Relaxed structures from a DFT study of Al on Sc's site in Sc2O3 (Ia-3)

They can include metastable forms and reference structures, such as a clean host or a free molecule. Learned potentials proposed many of the starting structures, and made any amorphous part.

A periodic cell (1 Al, 96 O and 63 Sc atoms, charge +1, net moment 1 μB), relaxed in HSE06:
160
Lattice="9.8337 0 -9.8337 -9.8337 -9.8337 0 -9.8337 0 -9.8337" pbc="T T T"
Sc -4.916 -4.917 -19.663
O -1.398 -1.289 -18.718
O -3.973 -3.503 -18.365
O -6.206 -5.846 -18.265
Sc -11.952 -9.823 -17.188
Sc -2.812 -4.901 -17.212
Sc -9.833 -7.373 -16.856
Sc -4.881 -2.401 -16.828
O -8.54 -8.891 -16.136
O -6.209 -3.875 -16.143
O -5.853 -8.446 -16.043
O -3.979 -6.281 -16.045
O -0.964 -1.389 -16.039
O -3.653 -0.832 -16.027
O -11.21 -8.542 -15.686
O -8.451 -6.197 -15.693
O -3.526 -3.587 -15.693
Sc -7.375 -7.726 -14.754
Sc -2.455 -7.017 -14.757
Sc -4.914 -4.898 -14.757
Sc -0.002 -4.915 -14.75
Sc -7.369 -2.776 -14.73
Sc -2.472 -2.07 -14.736
Al -4.849 -0.036 -14.668
Sc 0.003 -0.001 -14.75
O -13.44 -8.607 -13.889
O -3.524 -8.542 -13.821
O -6.3 -6.198 -13.825
O -1.396 -3.62 -13.809
O 1.379 -1.297 -13.81
O -8.891 -8.45 -13.457
O -10.784 -6.318 -13.465
O -0.939 -6.31 -13.461
O -5.864 -3.519 -13.464
O -4.078 -1.308 -13.494
O -6.209 -8.892 -13.367
O -3.626 -5.849 -13.377
O -8.535 -3.963 -13.377
O 1.29 -3.981 -13.36
O -1.316 -0.941 -13.356
Sc -4.917 -7.373 -12.658
Sc -0.008 -2.465 -12.647
Sc -12.67 -9.826 -12.302
Sc -11.947 -4.929 -12.296
Sc -7.024 -4.917 -12.302
Sc -2.107 -4.916 -12.299
Sc 2.105 -0.002 -12.297
Sc 7.018 -0.002 -12.304
Sc -4.934 -2.439 -11.951
Sc -9.833 -7.374 -11.943
Sc 0.001 -7.375 -11.934
Sc 4.918 -2.47 -11.946
O -11.13 -8.89 -11.231
O -1.291 -8.9 -11.227
O -8.539 -5.859 -11.225
O 1.288 -5.861 -11.217
O -3.633 -3.966 -11.238
O -6.211 -0.937 -11.204
O 3.622 -0.948 -11.221
O -3.988 -8.455 -11.134
O -13.806 -8.444 -11.141
O -5.86 -6.309 -11.131
O -10.777 -3.533 -11.132
O -0.945 -3.534 -11.123
O -8.89 -1.391 -11.13
O 0.937 -1.392 -11.127
O -8.438 -8.548 -10.766
O -11.219 -6.209 -10.778
O -1.389 -6.216 -10.779
O -6.31 -3.621 -10.785
O 3.525 -3.633 -10.779
O -3.529 -1.291 -10.8
O 6.297 -1.294 -10.778
Sc -2.443 -7.746 -9.853
Sc -4.926 -4.9 -9.857
Sc 2.45 -2.13 -9.856
Sc -0.02 -0.001 -9.854
Sc 4.923 -0.019 -9.851
Sc -14.748 -9.832 -9.826
Sc -12.29 -7.722 -9.835
Sc -7.386 -7.016 -9.836
Sc 2.459 -7.024 -9.827
Sc -9.835 -4.911 -9.837
Sc -0.004 -4.926 -9.835
Sc -12.29 -2.81 -9.834
Sc -2.466 -2.81 -9.848
Sc -7.379 -2.105 -9.827
Sc -9.831 -0.005 -9.83
O -16.132 -8.539 -8.891
O -13.36 -6.2 -8.894
O -3.525 -6.215 -8.904
O -8.446 -3.625 -8.89
O 1.375 -3.627 -8.895
O -1.393 -1.295 -8.897
O -6.317 -8.55 -8.811
O -3.621 -8.907 -8.478
O -10.764 -8.449 -8.545
O -0.943 -8.445 -8.539
O -8.889 -6.301 -8.543
O 0.943 -6.298 -8.536
O -6.202 -5.86 -8.46
O -11.124 -3.974 -8.451
O -3.98 -3.534 -8.55
O -5.853 -1.388 -8.538
O 3.959 -1.404 -8.536
O -13.452 -8.888 -8.448
O -1.306 -3.984 -8.443
O 1.284 -0.956 -8.445
O -8.544 -0.941 -8.443
Sc -4.87 -7.361 -7.812
Sc -14.748 -7.369 -7.726
Sc -9.84 -2.457 -7.725
Sc -0.019 -2.475 -7.73
Sc -7.728 -4.917 -7.375
Sc -2.812 -4.914 -7.389
Sc 2.11 -4.898 -7.372
Sc 2.765 -0.066 -7.439
Sc -7.02 0 -7.373
Sc -2.101 0.001 -7.379
Sc -9.821 -7.367 -7.024
Sc -4.921 -2.465 -7.023
O -8.459 -8.883 -6.301
O -11.121 -5.858 -6.312
O -1.326 -5.868 -6.301
O -6.211 -3.986 -6.301
O -3.62 -0.955 -6.309
O -4.045 -6.375 -6.21
O -8.894 -3.531 -6.208
O 0.944 -3.511 -6.204
O -0.935 -1.384 -6.212
O -5.591 -8.49 -6.069
O -11.191 -8.541 -5.861
O -3.533 -3.659 -5.859
O -6.304 -1.298 -5.855
O -8.436 -6.22 -5.85
O 3.632 -1.103 -5.781
Sc -7.399 -7.753 -4.863
Sc -2.474 -7.058 -4.919
Sc -4.933 -4.928 -4.91
Sc -0.007 -4.917 -4.92
Sc -7.38 -2.817 -4.916
Sc -2.461 -2.115 -4.921
Sc -4.918 -0.003 -4.922
Sc -0.003 -0.01 -4.918
O -6.316 -6.247 -3.968
O -1.392 -3.63 -3.976
O 1.383 -1.287 -3.98
O -6.157 -8.998 -3.604
O -8.87 -8.443 -3.621
O -5.856 -3.553 -3.626
O -3.975 -1.396 -3.629
O -3.632 -5.899 -3.536
O -1.291 -0.939 -3.542
Sc -4.93 -7.413 -2.832
Sc -0.005 -2.461 -2.81
Sc -7.026 -4.931 -2.451
Sc 2.128 -0.016 -2.459
O -3.629 -3.982 -1.391
O -5.86 -6.317 -1.292
O -8.438 -8.546 -0.946

The perfect supercell (96 O and 64 Sc atoms), relaxed in DD-r2SCAN:
160
Lattice="9.8337 0 -9.8337 -9.8337 -9.8337 0 -9.8337 0 -9.8337" pbc="T T T"
O -1.387 -1.293 -18.727
O -3.977 -3.53 -18.374
O -6.21 -5.857 -18.281
Sc -2.811 -4.917 -17.209
Sc -2.106 0 -17.209
Sc -9.834 -7.375 -16.857
Sc -4.917 -2.458 -16.857
O -8.541 -8.893 -16.137
O -6.21 -3.977 -16.137
O -3.624 -0.94 -16.137
O -5.857 -8.447 -16.044
O -3.977 -6.304 -16.044
O -0.94 -1.387 -16.044
O -11.22 -8.541 -15.691
O -8.447 -6.21 -15.691
O -3.53 -3.624 -15.691
Sc -7.375 -7.727 -14.751
Sc -2.458 -7.023 -14.751
Sc -4.917 -4.917 -14.751
Sc -7.375 -2.811 -14.751
Sc -2.458 -2.106 -14.751
Sc 0 0 -14.751
O -13.364 -8.541 -13.81
O -3.53 -8.541 -13.81
O -6.304 -6.21 -13.81
O -1.387 -3.624 -13.81
O 1.387 -1.293 -13.81
O -8.893 -8.447 -13.458
O -10.774 -6.304 -13.458
O -0.94 -6.304 -13.458
O -5.857 -3.53 -13.458
O -3.977 -1.387 -13.458
O -6.21 -8.893 -13.364
O -3.624 -5.857 -13.364
O -8.541 -3.977 -13.364
O 1.293 -3.977 -13.364
O -1.293 -0.94 -13.364
Sc -4.917 -7.375 -12.644
Sc 0 -2.458 -12.644
Sc -11.94 -4.917 -12.292
Sc -7.023 -4.917 -12.292
Sc -2.106 -4.917 -12.292
Sc -2.811 0 -12.292
Sc 2.106 0 -12.292
Sc 7.023 0 -12.292
Sc -9.834 -7.375 -11.94
Sc 0 -7.375 -11.94
Sc -4.917 -2.458 -11.94
Sc 4.917 -2.458 -11.94
O -11.127 -8.893 -11.22
O -1.293 -8.893 -11.22
O -8.541 -5.857 -11.22
O 1.293 -5.857 -11.22
O -3.624 -3.977 -11.22
O -6.21 -0.94 -11.22
O 3.624 -0.94 -11.22
O -13.81 -8.447 -11.127
O -3.977 -8.447 -11.127
O -5.857 -6.304 -11.127
O -10.774 -3.53 -11.127
O -0.94 -3.53 -11.127
O -8.893 -1.387 -11.127
O 0.94 -1.387 -11.127
O -8.447 -8.541 -10.774
O -11.22 -6.21 -10.774
O -1.387 -6.21 -10.774
O -6.304 -3.624 -10.774
O 3.53 -3.624 -10.774
O -3.53 -1.293 -10.774
O 6.304 -1.293 -10.774
Sc -12.292 -7.727 -9.834
Sc -2.458 -7.727 -9.834
Sc -7.375 -7.023 -9.834
Sc 2.458 -7.023 -9.834
Sc -9.834 -4.917 -9.834
Sc -4.917 -4.917 -9.834
Sc 0 -4.917 -9.834
Sc -12.292 -2.811 -9.834
Sc -2.458 -2.811 -9.834
Sc -7.375 -2.106 -9.834
Sc 2.458 -2.106 -9.834
Sc -4.917 0 -9.834
Sc 0 0 -9.834
Sc 4.917 0 -9.834
O -16.137 -8.541 -8.893
O -6.304 -8.541 -8.893
O -13.364 -6.21 -8.893
O -3.53 -6.21 -8.893
O -8.447 -3.624 -8.893
O 1.387 -3.624 -8.893
O -1.387 -1.293 -8.893
O -10.774 -8.447 -8.541
O -0.94 -8.447 -8.541
O -8.893 -6.304 -8.541
O 0.94 -6.304 -8.541
O -3.977 -3.53 -8.541
O -5.857 -1.387 -8.541
O 3.977 -1.387 -8.541
O -13.458 -8.893 -8.447
O -3.624 -8.893 -8.447
O -6.21 -5.857 -8.447
O -11.127 -3.977 -8.447
O -1.293 -3.977 -8.447
O -8.541 -0.94 -8.447
O 1.293 -0.94 -8.447
Sc -14.751 -7.375 -7.727
Sc -4.917 -7.375 -7.727
Sc -9.834 -2.458 -7.727
Sc 0 -2.458 -7.727
Sc -7.727 -4.917 -7.375
Sc -2.811 -4.917 -7.375
Sc 2.106 -4.917 -7.375
Sc -7.023 0 -7.375
Sc -2.106 0 -7.375
Sc 2.811 0 -7.375
Sc -9.834 -7.375 -7.023
Sc -4.917 -2.458 -7.023
O -8.541 -8.893 -6.304
O -11.127 -5.857 -6.304
O -1.293 -5.857 -6.304
O -6.21 -3.977 -6.304
O -3.624 -0.94 -6.304
O -5.857 -8.447 -6.21
O -3.977 -6.304 -6.21
O -8.893 -3.53 -6.21
O 0.94 -3.53 -6.21
O -0.94 -1.387 -6.21
O -11.22 -8.541 -5.857
O -8.447 -6.21 -5.857
O -3.53 -3.624 -5.857
O -6.304 -1.293 -5.857
O 3.53 -1.293 -5.857
Sc -7.375 -7.727 -4.917
Sc -2.458 -7.023 -4.917
Sc -9.834 -4.917 -4.917
Sc -4.917 -4.917 -4.917
Sc 0 -4.917 -4.917
Sc -7.375 -2.811 -4.917
Sc -2.458 -2.106 -4.917
Sc -4.917 0 -4.917
Sc 0 0 -4.917
Sc 4.917 0 -4.917
O -6.304 -6.21 -3.977
O -1.387 -3.624 -3.977
O 1.387 -1.293 -3.977
O -8.893 -8.447 -3.624
O -5.857 -3.53 -3.624
O -3.977 -1.387 -3.624
O -6.21 -8.893 -3.53
O -3.624 -5.857 -3.53
O -1.293 -0.94 -3.53
Sc -4.917 -7.375 -2.811
Sc 0 -2.458 -2.811
Sc -7.023 -4.917 -2.458
Sc 2.106 0 -2.458
O -3.624 -3.977 -1.387
O -5.857 -6.304 -1.293
O -8.447 -8.541 -0.94
Sc -4.917 -4.917 0
Sc 0 0 0

The perfect supercell (96 O and 64 Sc atoms), relaxed in HISS:
160
Lattice="9.8337 0 -9.8337 -9.8337 -9.8337 0 -9.8337 0 -9.8337" pbc="T T T"
O -1.385 -1.294 -18.726
O -3.975 -3.532 -18.374
O -6.211 -5.858 -18.282
Sc -2.809 -4.917 -17.209
Sc -2.107 0 -17.209
Sc -9.834 -7.375 -16.858
Sc -4.917 -2.458 -16.858
O -8.54 -8.892 -16.136
O -6.211 -3.975 -16.136
O -3.623 -0.941 -16.136
O -5.858 -8.449 -16.044
O -3.975 -6.302 -16.044
O -0.941 -1.385 -16.044
O -11.219 -8.54 -15.692
O -8.449 -6.211 -15.692
O -3.532 -3.623 -15.692
Sc -7.375 -7.726 -14.751
Sc -2.458 -7.024 -14.751
Sc -4.917 -4.917 -14.751
Sc -7.375 -2.809 -14.751
Sc -2.458 -2.107 -14.751
Sc 0 0 -14.751
O -13.365 -8.54 -13.809
O -3.532 -8.54 -13.809
O -6.302 -6.211 -13.809
O -1.385 -3.623 -13.809
O 1.385 -1.294 -13.809
O -8.892 -8.449 -13.457
O -10.775 -6.302 -13.457
O -0.941 -6.302 -13.457
O -5.858 -3.532 -13.457
O -3.975 -1.385 -13.457
O -6.211 -8.892 -13.365
O -3.623 -5.858 -13.365
O -8.54 -3.975 -13.365
O 1.294 -3.975 -13.365
O -1.294 -0.941 -13.365
Sc -4.917 -7.375 -12.643
Sc 0 -2.458 -12.643
Sc -11.941 -4.917 -12.292
Sc -7.024 -4.917 -12.292
Sc -2.107 -4.917 -12.292
Sc -2.809 0 -12.292
Sc 2.107 0 -12.292
Sc 7.024 0 -12.292
Sc -9.834 -7.375 -11.941
Sc 0 -7.375 -11.941
Sc -4.917 -2.458 -11.941
Sc 4.917 -2.458 -11.941
O -11.127 -8.892 -11.219
O -1.294 -8.892 -11.219
O -8.54 -5.858 -11.219
O 1.294 -5.858 -11.219
O -3.623 -3.975 -11.219
O -6.211 -0.941 -11.219
O 3.623 -0.941 -11.219
O -13.809 -8.449 -11.127
O -3.975 -8.449 -11.127
O -5.858 -6.302 -11.127
O -10.775 -3.532 -11.127
O -0.941 -3.532 -11.127
O -8.892 -1.385 -11.127
O 0.941 -1.385 -11.127
O -8.449 -8.54 -10.775
O -11.219 -6.211 -10.775
O -1.385 -6.211 -10.775
O -6.302 -3.623 -10.775
O 3.532 -3.623 -10.775
O -3.532 -1.294 -10.775
O 6.302 -1.294 -10.775
Sc -12.292 -7.726 -9.834
Sc -2.458 -7.726 -9.834
Sc -7.375 -7.024 -9.834
Sc 2.458 -7.024 -9.834
Sc -9.834 -4.917 -9.834
Sc -4.917 -4.917 -9.834
Sc 0 -4.917 -9.834
Sc -12.292 -2.809 -9.834
Sc -2.458 -2.809 -9.834
Sc -7.375 -2.107 -9.834
Sc 2.458 -2.107 -9.834
Sc -4.917 0 -9.834
Sc 0 0 -9.834
Sc 4.917 0 -9.834
O -16.136 -8.54 -8.892
O -6.302 -8.54 -8.892
O -13.365 -6.211 -8.892
O -3.532 -6.211 -8.892
O -8.449 -3.623 -8.892
O 1.385 -3.623 -8.892
O -1.385 -1.294 -8.892
O -10.775 -8.449 -8.54
O -0.941 -8.449 -8.54
O -8.892 -6.302 -8.54
O 0.941 -6.302 -8.54
O -3.975 -3.532 -8.54
O -5.858 -1.385 -8.54
O 3.975 -1.385 -8.54
O -13.457 -8.892 -8.449
O -3.623 -8.892 -8.449
O -6.211 -5.858 -8.449
O -11.127 -3.975 -8.449
O -1.294 -3.975 -8.449
O -8.54 -0.941 -8.449
O 1.294 -0.941 -8.449
Sc -14.751 -7.375 -7.726
Sc -4.917 -7.375 -7.726
Sc -9.834 -2.458 -7.726
Sc 0 -2.458 -7.726
Sc -7.726 -4.917 -7.375
Sc -2.809 -4.917 -7.375
Sc 2.107 -4.917 -7.375
Sc -7.024 0 -7.375
Sc -2.107 0 -7.375
Sc 2.809 0 -7.375
Sc -9.834 -7.375 -7.024
Sc -4.917 -2.458 -7.024
O -8.54 -8.892 -6.302
O -11.127 -5.858 -6.302
O -1.294 -5.858 -6.302
O -6.211 -3.975 -6.302
O -3.623 -0.941 -6.302
O -5.858 -8.449 -6.211
O -3.975 -6.302 -6.211
O -8.892 -3.532 -6.211
O 0.941 -3.532 -6.211
O -0.941 -1.385 -6.211
O -11.219 -8.54 -5.858
O -8.449 -6.211 -5.858
O -3.532 -3.623 -5.858
O -6.302 -1.294 -5.858
O 3.532 -1.294 -5.858
Sc -7.375 -7.726 -4.917
Sc -2.458 -7.024 -4.917
Sc -9.834 -4.917 -4.917
Sc -4.917 -4.917 -4.917
Sc 0 -4.917 -4.917
Sc -7.375 -2.809 -4.917
Sc -2.458 -2.107 -4.917
Sc -4.917 0 -4.917
Sc 0 0 -4.917
Sc 4.917 0 -4.917
O -6.302 -6.211 -3.975
O -1.385 -3.623 -3.975
O 1.385 -1.294 -3.975
O -8.892 -8.449 -3.623
O -5.858 -3.532 -3.623
O -3.975 -1.385 -3.623
O -6.211 -8.892 -3.532
O -3.623 -5.858 -3.532
O -1.294 -0.941 -3.532
Sc -4.917 -7.375 -2.809
Sc 0 -2.458 -2.809
Sc -7.024 -4.917 -2.458
Sc 2.107 0 -2.458
O -3.623 -3.975 -1.385
O -5.858 -6.302 -1.294
O -8.449 -8.54 -0.941
Sc -4.917 -4.917 0
Sc 0 0 0

The perfect supercell (96 O and 64 Sc atoms), relaxed in r2SCAN:
160
Lattice="9.8337 0 -9.8337 -9.8337 -9.8337 0 -9.8337 0 -9.8337" pbc="T T T"
O -1.391 -1.29 -18.728
O -3.978 -3.526 -18.378
O -6.207 -5.856 -18.276
Sc -2.812 -4.917 -17.209
Sc -2.105 0 -17.209
Sc -9.834 -7.375 -16.856
Sc -4.917 -2.458 -16.856
O -8.544 -8.895 -16.142
O -6.207 -3.978 -16.142
O -3.627 -0.939 -16.142
O -5.856 -8.442 -16.04
O -3.978 -6.308 -16.04
O -0.939 -1.391 -16.04
O -11.225 -8.544 -15.69
O -8.442 -6.207 -15.69
O -3.526 -3.627 -15.69
Sc -7.375 -7.728 -14.751
Sc -2.458 -7.022 -14.751
Sc -4.917 -4.917 -14.751
Sc -7.375 -2.812 -14.751
Sc -2.458 -2.105 -14.751
Sc 0 0 -14.751
O -13.359 -8.544 -13.811
O -3.526 -8.544 -13.811
O -6.308 -6.207 -13.811
O -1.391 -3.627 -13.811
O 1.391 -1.29 -13.811
O -8.895 -8.442 -13.461
O -10.773 -6.308 -13.461
O -0.939 -6.308 -13.461
O -5.856 -3.526 -13.461
O -3.978 -1.391 -13.461
O -6.207 -8.895 -13.359
O -3.627 -5.856 -13.359
O -8.544 -3.978 -13.359
O 1.29 -3.978 -13.359
O -1.29 -0.939 -13.359
Sc -4.917 -7.375 -12.645
Sc 0 -2.458 -12.645
Sc -11.939 -4.917 -12.292
Sc -7.022 -4.917 -12.292
Sc -2.105 -4.917 -12.292
Sc -2.812 0 -12.292
Sc 2.105 0 -12.292
Sc 7.022 0 -12.292
Sc -9.834 -7.375 -11.939
Sc 0 -7.375 -11.939
Sc -4.917 -2.458 -11.939
Sc 4.917 -2.458 -11.939
O -11.124 -8.895 -11.225
O -1.29 -8.895 -11.225
O -8.544 -5.856 -11.225
O 1.29 -5.856 -11.225
O -3.627 -3.978 -11.225
O -6.207 -0.939 -11.225
O 3.627 -0.939 -11.225
O -13.811 -8.442 -11.124
O -3.978 -8.442 -11.124
O -5.856 -6.308 -11.124
O -10.773 -3.526 -11.124
O -0.939 -3.526 -11.124
O -8.895 -1.391 -11.124
O 0.939 -1.391 -11.124
O -8.442 -8.544 -10.773
O -11.225 -6.207 -10.773
O -1.391 -6.207 -10.773
O -6.308 -3.627 -10.773
O 3.526 -3.627 -10.773
O -3.526 -1.29 -10.773
O 6.308 -1.29 -10.773
Sc -12.292 -7.728 -9.834
Sc -2.458 -7.728 -9.834
Sc -7.375 -7.022 -9.834
Sc 2.458 -7.022 -9.834
Sc -9.834 -4.917 -9.834
Sc -4.917 -4.917 -9.834
Sc 0 -4.917 -9.834
Sc -12.292 -2.812 -9.834
Sc -2.458 -2.812 -9.834
Sc -7.375 -2.105 -9.834
Sc 2.458 -2.105 -9.834
Sc -4.917 0 -9.834
Sc 0 0 -9.834
Sc 4.917 0 -9.834
O -16.142 -8.544 -8.895
O -6.308 -8.544 -8.895
O -13.359 -6.207 -8.895
O -3.526 -6.207 -8.895
O -8.442 -3.627 -8.895
O 1.391 -3.627 -8.895
O -1.391 -1.29 -8.895
O -10.773 -8.442 -8.544
O -0.939 -8.442 -8.544
O -8.895 -6.308 -8.544
O 0.939 -6.308 -8.544
O -3.978 -3.526 -8.544
O -5.856 -1.391 -8.544
O 3.978 -1.391 -8.544
O -13.461 -8.895 -8.442
O -3.627 -8.895 -8.442
O -6.207 -5.856 -8.442
O -11.124 -3.978 -8.442
O -1.29 -3.978 -8.442
O -8.544 -0.939 -8.442
O 1.29 -0.939 -8.442
Sc -14.751 -7.375 -7.728
Sc -4.917 -7.375 -7.728
Sc -9.834 -2.458 -7.728
Sc 0 -2.458 -7.728
Sc -7.728 -4.917 -7.375
Sc -2.812 -4.917 -7.375
Sc 2.105 -4.917 -7.375
Sc -7.022 0 -7.375
Sc -2.105 0 -7.375
Sc 2.812 0 -7.375
Sc -9.834 -7.375 -7.022
Sc -4.917 -2.458 -7.022
O -8.544 -8.895 -6.308
O -11.124 -5.856 -6.308
O -1.29 -5.856 -6.308
O -6.207 -3.978 -6.308
O -3.627 -0.939 -6.308
O -5.856 -8.442 -6.207
O -3.978 -6.308 -6.207
O -8.895 -3.526 -6.207
O 0.939 -3.526 -6.207
O -0.939 -1.391 -6.207
O -11.225 -8.544 -5.856
O -8.442 -6.207 -5.856
O -3.526 -3.627 -5.856
O -6.308 -1.29 -5.856
O 3.526 -1.29 -5.856
Sc -7.375 -7.728 -4.917
Sc -2.458 -7.022 -4.917
Sc -9.834 -4.917 -4.917
Sc -4.917 -4.917 -4.917
Sc 0 -4.917 -4.917
Sc -7.375 -2.812 -4.917
Sc -2.458 -2.105 -4.917
Sc -4.917 0 -4.917
Sc 0 0 -4.917
Sc 4.917 0 -4.917
O -6.308 -6.207 -3.978
O -1.391 -3.627 -3.978
O 1.391 -1.29 -3.978
O -8.895 -8.442 -3.627
O -5.856 -3.526 -3.627
O -3.978 -1.391 -3.627
O -6.207 -8.895 -3.526
O -3.627 -5.856 -3.526
O -1.29 -0.939 -3.526
Sc -4.917 -7.375 -2.812
Sc 0 -2.458 -2.812
Sc -7.022 -4.917 -2.458
Sc 2.105 0 -2.458
O -3.627 -3.978 -1.391
O -5.856 -6.308 -1.29
O -8.442 -8.544 -0.939
Sc -4.917 -4.917 0
Sc 0 0 0

A periodic cell (1 Al, 96 O and 63 Sc atoms), relaxed in HSE06:
160
Lattice="9.8337 0 -9.8337 -9.8337 -9.8337 0 -9.8337 0 -9.8337" pbc="T T T"
O -1.381 -1.294 -18.728
O -3.972 -3.533 -18.373
O -6.21 -5.862 -18.283
Sc -2.807 -4.927 -17.206
Sc -2.102 -0.002 -17.209
Sc -9.833 -7.376 -16.854
Sc -4.914 -2.462 -16.856
O -8.54 -8.897 -16.14
O -6.212 -3.975 -16.14
O -3.622 -0.938 -16.135
O -5.856 -8.452 -16.044
O -3.968 -6.315 -16.039
O -0.937 -1.39 -16.044
O -11.222 -8.542 -15.688
O -8.448 -6.211 -15.688
O -3.525 -3.629 -15.691
Sc -7.374 -7.732 -14.751
Sc -4.916 -4.918 -14.751
Sc -7.395 -2.793 -14.763
Sc -2.457 -2.104 -14.75
Sc 0.001 -0.001 -14.751
Sc -2.437 -7.043 -14.738
O -13.374 -8.54 -13.81
O -3.539 -8.539 -13.814
O -6.306 -6.207 -13.811
O -1.384 -3.625 -13.814
O 1.39 -1.294 -13.813
O -8.895 -8.446 -13.458
O -10.774 -6.293 -13.456
O -0.936 -6.295 -13.456
O -5.864 -3.52 -13.463
O -3.976 -1.383 -13.458
O -6.209 -8.897 -13.366
O -3.62 -5.861 -13.361
O 1.294 -3.978 -13.368
O -8.544 -3.944 -13.363
O -1.292 -0.938 -13.362
Sc -4.917 -7.373 -12.646
Sc 0.002 -2.459 -12.648
Sc -12.648 -9.832 -12.289
Sc -2.791 -9.822 -12.313
Sc -11.936 -4.906 -12.29
Sc -7.025 -4.909 -12.295
Sc -2.104 -4.916 -12.289
Sc 2.104 0 -12.292
Sc -0.012 -7.397 -11.959
Sc -9.836 -7.373 -11.935
Sc -4.918 -2.457 -11.94
Sc 4.927 -2.456 -11.943
O -11.128 -8.894 -11.209
O -1.294 -8.897 -11.211
O -8.544 -5.856 -11.225
O 1.289 -5.866 -11.231
O -3.622 -3.974 -11.219
O -8.897 -1.391 -11.155
O -6.217 -0.943 -11.234
O 3.629 -0.941 -11.225
O -13.811 -8.444 -11.123
O -3.973 -8.445 -11.13
O -5.86 -6.303 -11.128
O -10.776 -3.518 -11.135
O -0.939 -3.527 -11.123
O 0.938 -1.386 -11.127
O -8.45 -8.542 -10.774
O -11.223 -6.207 -10.772
O -1.389 -6.214 -10.777
O -6.303 -3.626 -10.776
O 3.533 -3.624 -10.778
O -3.525 -1.29 -10.772
O 6.315 -1.289 -10.782
Sc -12.294 -7.732 -9.823
Sc -2.46 -7.73 -9.832
Sc -7.376 -7.024 -9.832
Sc 2.456 -7.027 -9.843
Sc -9.833 -4.918 -9.834
Sc -4.914 -4.92 -9.836
Sc 0.001 -4.918 -9.834
Sc 4.916 -4.916 -9.832
Sc -12.289 -2.812 -9.836
Sc -2.454 -2.809 -9.824
Sc -7.372 -2.104 -9.845
Sc 2.462 -2.106 -9.836
Sc -4.916 -0.001 -9.834
Sc 0.001 -0.001 -9.831
Sc 4.918 -0.001 -9.834
O -16.14 -8.546 -8.896
O -6.313 -8.547 -8.886
O -13.363 -6.209 -8.892
O -3.531 -6.212 -8.89
O -8.443 -3.628 -8.896
O 1.39 -3.622 -8.891
O -1.387 -1.29 -8.86
O -0.936 -8.45 -8.541
O -10.769 -8.445 -8.513
O -8.89 -6.317 -8.533
O 0.941 -6.308 -8.545
O -3.974 -3.531 -8.542
O -5.854 -1.391 -8.545
O 3.975 -1.39 -8.538
O -8.538 -0.942 -8.459
O 1.296 -0.938 -8.457
O -13.448 -8.892 -8.434
O -3.627 -8.895 -8.443
O -6.208 -5.86 -8.447
O -11.122 -3.98 -8.443
O -1.287 -3.97 -8.436
Sc -14.748 -7.378 -7.728
Sc -4.925 -7.379 -7.725
Sc -9.829 -2.463 -7.733
Sc 0.014 -2.439 -7.709
Sc -7.73 -4.93 -7.378
Sc -2.81 -4.916 -7.374
Sc 2.106 -4.92 -7.379
Sc -7.017 -0.004 -7.379
Sc 2.793 -0.013 -7.355
Sc -11.894 -9.819 -7.34
Sc -9.817 -7.412 -6.978
Sc -4.905 -2.462 -7.02
O -11.122 -5.891 -6.305
O -1.292 -5.857 -6.3
O -6.205 -3.979 -6.307
O -3.595 -0.937 -6.307
O -8.589 -9.004 -6.212
O -5.89 -8.447 -6.206
O -3.978 -6.309 -6.206
O -8.892 -3.542 -6.212
O 0.938 -3.541 -6.212
O -0.83 -1.296 -6.161
O -8.443 -6.239 -5.854
O -3.516 -3.616 -5.86
O -6.291 -1.296 -5.858
O 3.541 -1.296 -5.854
O -11.128 -8.591 -5.748
Sc -7.41 -7.773 -4.901
Sc -2.461 -7.019 -4.914
Sc -9.833 -4.921 -4.918
Sc -4.916 -4.918 -4.917
Sc 0.001 -4.915 -4.917
Sc -7.371 -2.817 -4.92
Sc -2.422 -2.062 -4.933
Sc -4.913 -0.001 -4.917
Al 0.001 -0.001 -4.917
Sc 4.915 -0.001 -4.917
O 1.296 -1.245 -4.086
O -6.315 -6.219 -3.974
O -1.389 -3.596 -3.981
O -9.002 -8.54 -3.674
O -5.854 -3.527 -3.628
O -3.942 -1.389 -3.628
O -1.243 -0.832 -3.622
O -6.237 -8.898 -3.527
O -3.627 -5.856 -3.527
Sc -0.015 -2.424 -2.856
Sc -4.927 -7.374 -2.814
Sc -7.022 -4.92 -2.461
Sc 2.062 -0.017 -2.495
O -3.624 -3.976 -1.387
O -5.858 -6.304 -1.292
O -8.445 -8.546 -0.974
Sc 0.001 -0.001 -0.003
